DFT results

crystal; symmetry; case; method; remark; result
Ca3Ir2Si4; C2/m, monoclinic; Na substitutional on Ca (8-fold site), 1-in-9 replacement; hybrid DFT (HSE06); -; mean density of states in a window of roughly ±0.4 eV centred on EF 0.309 states/eV per atom
PtZn7; Fm-3m, cubic; Ga substitutional on Pt, 1-in-4 replacement; GAM; -; mean density of states in a window of roughly ±0.4 eV centred on EF 0.321 states/eV per atom
Cr3PdN; Pm-3m; -; HISS; "not the ground state; doubtful"; mean density of states in a window of roughly ±0.4 eV centred on EF 0.323 states/eV per atom
TaWMoP3; P-6m2, hexagonal; Cr substitutional on Mo, 1-in-6 replacement; DFT (r2SCAN); -; mean density of states in a window of roughly ±0.4 eV centred on EF 0.427 states/eV per atom
Pt7Cu; Fm-3m, cubic; -; r²SCAN+SOC; -; mean density of states in a window of roughly ±0.4 eV centred on EF 1.067 states/eV per atom
Ba2Pd4AuSb3; P-4m2; neutral Pd vacancy (site 2 of 3), 30-atom cell; hybrid DFT (HSE06); -; mean density of states in a window of roughly ±0.4 eV centred on EF 0.412 states/eV per atom
CaCo2Si2N; I4/mmm, tetragonal; B substitutional on N, 1-in-5 replacement; optPBE-vdW; -; mean density of states in a window of roughly ±0.4 eV centred on EF 0.433 states/eV per atom
SrCaPtLi; Cm, monoclinic; -; DFT (LDA); -; mean density of states in a window of roughly ±0.4 eV centred on EF 0.557 states/eV per atom
Cr2TiW2N5; P3m1, trigonal; neutral W vacancy (site 1 of 2), supercell size: 40 atoms; vdW-DF2; -; "mean density of states in a window of roughly ±0.4 eV centred on EF 0.765 states/eV per atom; spin polarization near the Fermi level 0.16 %; total spin magnetic moment of the cell 0.236 Bohr magnetons; max. atomic spin moment ms 0.149 Bohr magnetons"
ZrNiSi; P4/nmm, tetragonal; Cu substitutional on Ni, 1-in-8 replacement; r²SCAN+rVV10; -; mean density of states in a window of roughly ±0.4 eV centred on EF 0.547 states/eV per atom
B2 nickel monoaluminide; -; -; DFT-PBEsol; -; mean density of states in a window of roughly ±0.4 eV centred on EF 0.444 states/eV per atom
Mg5Rh4In; P4/mmm, tetragonal; neutral In vacancy, supercell size: 40 atoms; DFT (r2SCAN); -; mean density of states in a window of roughly ±0.4 eV centred on EF 0.494 states/eV per atom
NiAs-type titanium monoselenide; P63/mmc, hexagonal; Mn substitutional on Ti, 1-in-18 replacement; DFT (r2SCAN); -; "mean density of states in a window of roughly ±0.4 eV centred on EF 0.692 states/eV per atom; spin polarization near the Fermi level -1.89 %; total spin magnetic moment of the cell 1.984 Bohr magnetons; max. atomic spin moment ms 4.293 Bohr magnetons"
TaPd9Ga2; P4/mmm, tetragonal; neutral Ta vacancy, supercell size: 48 atoms; DFT-PBEsol; doubtful; mean density of states in a window of roughly ±0.4 eV centred on EF 0.658 states/eV per atom
Pd2AuZn3; P4/mmm; Ag substituting for Pd, 12.5% Ag; DFT (r2SCAN); -; mean density of states in a window of roughly ±0.4 eV centred on EF 0.303 states/eV per atom
SrCa2Mg9; R-3m, rhombohedral; neutral Mg vacancy (site 3 of 3), supercell size: 48 atoms; DFT-PBEsol; -; mean density of states in a window of roughly ±0.4 eV centred on EF 0.635 states/eV per atom
BaCaAu10; Pmmm, orthorhombic; neutral Au vacancy (site 2 of 5), supercell size: 24 atoms; mBEEF; -; mean density of states in a window of roughly ±0.4 eV centred on EF 0.334 states/eV per atom
Au4AgZn2Al; R-3m; -; hybrid DFT (HSE06); -; mean density of states in a window of roughly ±0.4 eV centred on EF 0.226 states/eV per atom
WPt4Cu3; C2/m, monoclinic; -; HISS; -; mean density of states in a window of roughly ±0.4 eV centred on EF 0.292 states/eV per atom
Sn7Ge6Si3; P3m1; As substituting for Sn (site 5 of 7), 1 in 21; hybrid DFT (HSE06); -; mean density of states in a window of roughly ±0.4 eV centred on EF 0.151 states/eV per atom
V6PdAl; Pm-3, cubic; neutral Pd vacancy, supercell size: 32 atoms; vdW-DF2; -; mean density of states in a window of roughly ±0.4 eV centred on EF 1.393 states/eV per atom
Ta2NbRu; Fm-3m, cubic; neutral Ru vacancy, supercell size: 32 atoms; hybrid DFT (HSE06); -; mean density of states in a window of roughly ±0.4 eV centred on EF 0.696 states/eV per atom
Mg2YSnN; P4/mmm, tetragonal; neutral Y vacancy, supercell size: 30 atoms; AM05; -; mean density of states in a window of roughly ±0.4 eV centred on EF 0.306 states/eV per atom
WAl12; Im-3, cubic; -; BEEF-vdW; -; mean density of states in a window of roughly ±0.4 eV centred on EF 0.339 states/eV per atom
HfPt6Cu; P4/mmm, tetragonal; -; BEEF-vdW; -; mean density of states in a window of roughly ±0.4 eV centred on EF 0.787 states/eV per atom
Zr4Ru7Si6; Im-3m, cubic; -; OFR2; -; mean density of states in a window of roughly ±0.4 eV centred on EF 0.645 states/eV per atom
Ca2IrPt3Al4; C222, orthorhombic; -; DFT-PBEsol; -; mean density of states in a window of roughly ±0.4 eV centred on EF 0.421 states/eV per atom
Be17Hf2; R-3m, rhombohedral; neutral Hf vacancy, supercell size: 38 atoms; HSE12s+SOC; -; mean density of states in a window of roughly ±0.4 eV centred on EF 0.150 states/eV per atom
TaMoSe3Te; Pmm2, orthorhombic; neutral Te vacancy, supercell size: 24 atoms; DFT (r2SCAN); doubtful: the cells may differ in a second way, such as a distortion that only some of them made, so their differences needn't come from the stated change; mean density of states in a window of roughly ±0.4 eV centred on EF 0.457 states/eV per atom
Sr3Ag2; R-3, rhombohedral; -; mBEEF; -; mean density of states in a window of roughly ±0.4 eV centred on EF 0.717 states/eV per atom
TiNbCSn; P-3m1, trigonal; neutral Nb vacancy, supercell size: 32 atoms; DFT (r2SCAN); -; mean density of states in a window of roughly ±0.4 eV centred on EF 0.469 states/eV per atom
Sr8AsP5; I-4, tetragonal; neutral Sr vacancy (site 2 of 2), supercell size: 28 atoms; DFT (LDA); -; mean density of states in a window of roughly ±0.4 eV centred on EF 0.919 states/eV per atom